Computed values

- NiSi₂ (111) surface (#225), 15.6-Å-thick slab: LDA (VWN) density of states within about 0.2 eV of the Fermi level 0.328 states/eV per atom